We ran r2SCAN on tetragonal VNi₂Ru (P4/mmm) and found that its bulk modulus B_0 is 250 GPa.

We ran r2SCAN+rVV10 on monoclinic CoPdSb₆ (C2/m) and found that its Co spin moment magnitude (with SOC) is 0.33 Bohr magnetons and its total spin mag. moment incl. SO coupling is 0.36 μB per formula unit.

When FrLuSe2 (R-3m) is calculated with r2SCAN+rVV10, the Lu 5d orbital occupancy per atom is 1.8, the Lu 4f orbital occupancy per atom is 14, the centre of gravity of the occupied Lu 4f states with respect to the top of the valence band is -4.15 eV, the Se 4p orbital occupancy per atom is 4.9 and the centre of gravity of the occupied Se 4p states with respect to the top of the valence band is -1.68 eV.

We ran r2SCAN on triclinic NbPd₄Cu₅ (P1̄) and found that its mean Bader charge on niobium atoms is 1.38 e, its mean Bader charge on palladium atoms is -0.44 e and its mean Bader charge on copper atoms is 0.07 e.

When monoclinic ordered CuAlTe₀.₅S₁.₅ (C2) is calculated with r2SCAN, the C11 is 127 GPa, the C12 is 63.8 GPa, the C13 is 46.5 GPa, the C22 is 107 GPa, the C23 is 60.0 GPa and the C33 is 118 GPa.

When orthorhombic La₂Sn (Pnma) is calculated with r2SCAN, the unscreened Drude plasma energy is 1.83 eV, the minimum unscreened ħω_p over polarizations is 1.74 eV, the position of the lowest plasmon resonance is 12.08 eV, the −Re(ε)/Im(ε) at a wavelength of 633 nm is 0.03, the fraction of incident sunlight absorbed by an opaque specimen is 45 % and the daylight transmittance of a 10 nm film is 26 %.

When monoclinic ZnAl₅ (Cm) is calculated with r2SCAN, the g(E_F) is 0.38 per eV per atom.

When monoclinic Y₆SbP₂Te₃ (C2/m) is calculated with r2SCAN+rVV10, the Fermi-level DOS including spin-orbit effects is 0.29 per eV per atom.

We ran r2SCAN on tetragonal Zr₉Co₂P₄ (P4/mbm) and found that its PDOS(E_F) of zirconium 4d orbitals per eV per atom of Zr is 0.72, its PDOS(E_F) of cobalt 3d orbitals per eV per atom of Co is 0.41 and its PDOS(E_F) of phosphorus 3p orbitals per eV per atom of P is 0.074.

We ran r2SCAN+rVV10 on triclinic C₂₀H₂₀I₃N₄O₂Re (P1̄) and found that its density-of-states mass of conduction electrons is 6.9 m_e, its effective density of states in the conduction band at 300 K is 4.6e+20 per cm³, its ΔE to next CB is 0.47 eV, its hole effective mass is 6.0 m_e, its valence-band density-of-states effective mass is 7.3 m_e and its VB effective density of states at 300 K is 4.9e+20 per cm³.

We ran r2SCAN on monoclinic MgC₂O₄ (P2₁/c) and found that its C 2p orbital occupancy per atom is 1.8, its centre of gravity of the occupied C 2p states with respect to the top of the valence band is -6.50 eV, its O 2p orbital occupancy per atom is 4.8 and its centre of gravity of the occupied O 2p states with respect to the top of the valence band is -3.47 eV.

We ran r2SCAN on orthorhombic Ca₂Co₃Rh₂B₄ (Fmmm) and found that its shear modulus G is 105 GPa, its modulus of elasticity in tension is 262 GPa, its Poisson's ratio is 0.24, its D_calc is 6.37 g cm⁻³, its bulk modulus is 165 GPa and its Ranganathan–Ostoja-Starzewski anisotropy index is 0.16.

When hexagonal Zr₅AlSn₃ (P6₃/mcm) is calculated with r2SCAN, the mean Bader charge on zirconium atoms is 1.06 e, the mean Bader charge on aluminum atoms is -0.82 e and the mean Bader charge on tin atoms is -1.50 e.

We ran r2SCAN on tetragonal Ba₂Au₃ZnGe₄ (P4̄m2) and found that its imaginary part of the interband dielectric function at 3 eV is 13 and its imaginary part of the interband dielectric function at 5 eV is 6.5.

When trigonal Sc₂Pd₃Zn (P3̄m1) is calculated with r2SCAN, the λ at the reflectance dip is 440 nm and the reflectance R(λ_dip) is 30 %.

When triclinic KCoCrF₆ (P1̄) is calculated with HSE06, the theoretical minimum direct band gap is 4.15 eV.